DFT results

[BEEF-vdW] RhPt2B (Pmmn), neutral Rh vacancy, 32-atom cell: DOS within ~0.4 eV of E_F = 0.676 states/eV per atom
[PBEsol] WRu₂Ni intermetallic (P4/mmm): DOS within ~0.4 eV of E_F = 0.709 states/eV per atom
[r²SCAN+rVV10] RhSn₂ intermetallic (I4/mcm), Ge at the Sn position, sublattice concentration 1/16: DOS within ~0.4 eV of E_F = 0.348 states/eV per atom
[HSE06] NbMoCu2Al8 (P312): DOS within ~0.4 eV of E_F = 0.422 states/eV per atom
[r²SCAN+rVV10] MnAu₅In intermetallic (P4/mmm), Sn at the In position, sublattice concentration 1/4: DOS within ~0.4 eV of E_F = 0.368 states/eV per atom, DOS spin polarization near E_F = -16.93 %, total magnetic moment per cell = 18.39 μ_B, largest atomic spin magnetic moment = 4.466 μ_B
[WC] TaPt2 (Immm), neutral H interstitial, 27-atom cell: DOS within ~0.4 eV of E_F = 0.494 states/eV per atom
[PBEsol] cubic ReO3 (Pm-3m), H substituting for O, 1 in 24: DOS within ~0.4 eV of E_F = 0.229 states/eV per atom
[r²SCAN+D3(BJ)-ATM] Ti₄VAl₂C₃ (titanium vanadium aluminum carbide) (R3m): DOS within ~0.4 eV of E_F = 0.385 states/eV per atom